Calculated properties

At the HSE06 ΔSCF on r²SCAN geometries level, an O atom (of a hydroxyl; neighbours Ga at 1.92 Å (which has 4 O), Zn at 1.98 Å (4 O); H at 0.969 Å; 0.97 Å from the defect) at interstitial H (charge -1; as a hydroxyl; nearest metals Ga at 2.3 Å, Zn at 2.4 Å, Ga at 2.7 Å, Ga at 2.8 Å and Zn at 2.9 Å) in amorphous gallium-zinc oxide (1:2 Ga:Zn) (remark: a learned potential made the glass; metals trap two of the electrons, and in HSE06 such forms are almost never as stable as charge +1; without the cell's charged background, about 0.2 eV higher per unit of positive charge) shows an EB(O 1s) − ⟨EB(O 1s, defect-free film)⟩ of 1.59 eV.